Simulation summary

When Mg2AgInS4 [Cm] is calculated with PBEsol+D3(BJ), the computed band gap is 0.50 eV.
Experimentally, Sn3CdTe4 (rock salt, Fm-3m) has an optical gap of 0.8 eV (film, direct, optical transmittance). We ran GGA-PBEsol on the (110) surface plane of Sn3CdTe4 [P4/mmm] (slab thickness = 15.5 Å) and found that its computed band gap is 0.00 eV.